Simulation summary

With r²SCAN + spin-orbit coupling, we obtain for holes in TiPtSi (space group F-43m) (remark: The undoped crystal's own electrons and holes change the coefficient by 10 μV/K or more up to 10¹⁹ per cm³ at 900 K, and the second set's often at heavier doping and lower temperature too. Those values hang on the gap, and on giving electrons and holes the same relaxation time. HSE06 gives these bands a gap of 1.55 eV) a Seebeck coefficient α for a doping density of 1e+18/cm³ at 900 K of 114 uV/K, a Seebeck coefficient α for a doping density of 1e+19/cm³ at 900 K of 546 uV/K, a Seebeck coefficient α for a doping density of 1e+20/cm³ at 900 K of 374 uV/K and a Seebeck coefficient α for a doping density of 1e+21/cm³ at 900 K of 191 uV/K.
With r2SCAN, we obtain for rhombohedral lanthanum tungsten nitride a main Raman peak position of 336 cm⁻¹, a percent area of the most intense Raman band of 26, a Raman scattering efficiency of the most intense mode of 17000 ×10⁻⁹ per cm per sr, a spectrally integrated Raman efficiency (all bands) of 64000 ×10⁻⁹ per cm per sr and an average electronic contribution to the dielectric constant of 11.48.
With r²SCAN+rVV10 and r²SCAN, we obtain for Sc₂CF₂ (space group P-3m1) an effective LO phonon energy ħω_LO of 72 meV.
Calculations on InCuSeS (space group Cc) (T/K = 300) with r2SCAN yield a percentage ratio of third-order to harmonic forces under classical thermal sampling of 23, a 4ph percentage of the scattering rate of heat-carrying modes of 17 and a percentage contribution of tunneling to thermal conductivity of 1.
Calculations on ordered Sn₀.₂₅Ge₀.₇₅O₂ (space group Immm) with r2SCAN yield a conduction-band Fröhlich electron–phonon coupling constant of 1.17, a polaron binding energy for electrons of 92 meV, an effective mass of the electron polaron of 0.30 m_0, a hole Fröhlich coupling constant of 2.78, a binding energy of the hole polaron of 225 meV and a hole-polaron mass m_pol of 2.6 m_0.
Calculations on n-type carriers in Ga₂GeO₅ (space group Cmcm) with r²SCAN + spin-orbit coupling yield a Seebeck coefficient α for a doping density of 1e+18/cm³ at 300 K of -331 uV/K, a Seebeck coefficient α for a doping density of 1e+19/cm³ at 300 K of -149 uV/K and a Seebeck coefficient α for a doping density of 1e+20/cm³ at 300 K of -40 uV/K.
With r2SCAN, we obtain for Ru2ZrGe (space group Fm-3m) (at 300 K) a wavenumber below which modes carry 50% of the heat in a polycrystal with 100 nm grains of 139 cm⁻¹ and a wavenumber below which modes carry 90% of the heat in a polycrystal with 100 nm grains of 203 cm⁻¹.
With r²SCAN and r²SCAN+rVV10, we obtain for hexagonal cadmium(II) sulfide (remark: signs depend on the cell's orientation) a linear electrooptic coefficient r33 (ionic term) of -1.32 pm/V, a linear electrooptic coefficient r13 (ionic term) of 0.69 pm/V and a linear electrooptic coefficient r51 (ionic term) of 0.60 pm/V.